Calculated properties

crystal	symmetry	system	theory	result
Ru7Co	Pmmm, #47	(001)-plane biaxial strain: +2.4%, cell clamped out of plane	PBE	mean nearest-neighbour (NN) spacing 2.626 Å; shortest bond length from Co to its first coordination sphere 2.602 Å; maximum first-shell bond length around cobalt 2.747 Å
CaAg2GeO4	I-42m, #121	under uniaxial strain of +2.4% in the [100] direction, other dimensions fixed	PBEsol	mean nearest-neighbour (NN) spacing 1.977 Å; shortest bond length from Ge to its first coordination sphere 1.779 Å; maximum first-shell bond length around germanium 1.779 Å
InGaSe2	-	two-dimensional crystal, biaxially strained in plane by +1%	PBEsol	mean nearest-neighbour (NN) spacing 2.563 Å; out-of-plane distance between the outermost atoms 5.057 Å; shortest bond length from In to its first coordination sphere 2.603 Å; maximum first-shell bond length around indium 2.616 Å
TiTaTe4	P-3m1, #164	under uniaxial strain of -4.5% in the [11-20] direction, other dimensions fixed	PBE+D3(BJ)	mean nearest-neighbour (NN) spacing 2.737 Å; shortest bond length from Te to its first coordination sphere 2.709 Å; maximum first-shell bond length around tellurium 2.787 Å
TiSnSi2O8	C2, #5	-	r²SCAN	mean nearest-neighbour (NN) spacing 1.662 Å; average distance from the Ti site to its 4 nearest neighbors 1.802 Å
VZrSe4	-	two-dimensional crystal, biaxially strained in plane by +1.2%	PBE	mean nearest-neighbour (NN) spacing 2.582 Å; out-of-plane distance between the outermost atoms 3.206 Å; shortest bond length from V to its first coordination sphere 2.555 Å; maximum first-shell bond length around vanadium 2.574 Å
La2Y2N3F3	Pm, #6	under uniaxial strain of +1.6% in the [001] direction, other dimensions fixed	PBE	mean nearest-neighbour (NN) spacing 2.340 Å; shortest bond length from F to its first coordination sphere 2.303 Å; maximum first-shell bond length around fluorine 3.140 Å
Ti2TaNbO8	Pnc2, #30	in the unit cell of Al2TaNbO8	PBEsol	mean nearest-neighbour (NN) spacing 1.931 Å; average distance from the Ti site to its 6 nearest neighbors 1.941 Å
WMoO6	P4/nmm, #129	(001)-plane biaxial strain: +3%, cell clamped out of plane	PBEsol	mean nearest-neighbour (NN) spacing 1.844 Å; shortest bond length from O to its first coordination sphere 1.738 Å; maximum first-shell bond length around oxygen 1.947 Å
Hf2ZrTiO8	P2, #3	under uniaxial strain of +1.6% in the [001] direction, other dimensions fixed	PBE	mean nearest-neighbour (NN) spacing 2.026 Å; shortest bond length from O to its first coordination sphere 1.979 Å; maximum first-shell bond length around oxygen 2.188 Å
CaPbTi2O6	P4/mmm, #123	in the unit cell of CaPbNb2O6	PBEsol	mean nearest-neighbour (NN) spacing 2.154 Å; average distance from the Ti site to its 6 nearest neighbors 2.004 Å
Cd2SeTe	R3m, #160	(0001)-plane biaxial strain: +3%, cell clamped out of plane	PBEsol	mean nearest-neighbour (NN) spacing 2.729 Å; shortest bond length from Cd to its first coordination sphere 2.668 Å; maximum first-shell bond length around cadmium 2.849 Å
MgAg2SiS4	I-4, #82	(001)-plane biaxial strain: +4.5%, cell clamped out of plane	PBEsol	mean nearest-neighbour (NN) spacing 2.326 Å; shortest bond length from Mg to its first coordination sphere 2.515 Å; maximum first-shell bond length around magnesium 2.515 Å
Ba2ScTaO6	P4/mmm	+1.5% biaxial strain in the (110) plane, other dimensions held	PBE	mean nearest-neighbour (NN) spacing 2.207 Å; shortest bond length from O to its first coordination sphere 1.974 Å; maximum first-shell bond length around oxygen 2.085 Å
CdAlTlTe4	I-4, #82	in the unit cell of CdAlInTe4	r²SCAN	mean nearest-neighbour (NN) spacing 2.700 Å; average distance from the Tl site to its 4 nearest neighbors 2.890 Å
niobium dioxide (NbO2)	P42/mnm, #136	in the unit cell of VO2	PBEsol	mean nearest-neighbour (NN) spacing 1.868 Å; average distance from the Nb site to its 6 nearest neighbors 1.915 Å
PbSnSbBi	R3m, #160	in the unit cell of PbSnAsBi	PBE	mean nearest-neighbour (NN) spacing 3.167 Å; average distance from the Sb site to its 4 nearest neighbors 3.163 Å
WMoSe4	P-6m2, #187	[1-100]–[11-20] shear strain: +1.2%	PBE+D3(BJ)	mean nearest-neighbour (NN) spacing 2.528 Å; shortest bond length from Se to its first coordination sphere 2.524 Å; maximum first-shell bond length around selenium 2.540 Å
WReS4	-	sheet, +2% uniaxial strain in its plane, at right angles to a shortest lattice vector, other dimensions held	LDA	mean nearest-neighbour (NN) spacing 2.369 Å; out-of-plane distance between the outermost atoms 3.257 Å; shortest bond length from S to its first coordination sphere 2.356 Å; maximum first-shell bond length around sulfur 2.440 Å
A15 Nb3Si	Pm-3n	on the lattice of Nb3Ge	PBE	mean nearest-neighbour (NN) spacing 2.656 Å; average distance from the Si site to its 12 nearest neighbors 2.885 Å
Ta2TiSi6	C222, #21	under uniaxial strain of -3% in the [010] direction, other dimensions fixed	PBEsol	mean nearest-neighbour (NN) spacing 2.543 Å; shortest bond length from Ta to its first coordination sphere 2.586 Å; maximum first-shell bond length around tantalum 2.744 Å
Sn2Si6C7Ge	P3m1, #156	(0001)-plane biaxial strain: -3%, cell clamped out of plane	PBEsol	mean nearest-neighbour (NN) spacing 1.914 Å; shortest bond length from Si to its first coordination sphere 1.828 Å; maximum first-shell bond length around silicon 1.922 Å
NiCoSi4	R-3m, #166	in the unit cell of RuCoSi4	PBE	mean nearest-neighbour (NN) spacing 2.373 Å; average distance from the Ni site to its 8 nearest neighbors 2.426 Å
Tl3SbTe3	R3m, #160	[0001]–[11-20] shear strain: +4.5%	PBEsol	mean nearest-neighbour (NN) spacing 3.008 Å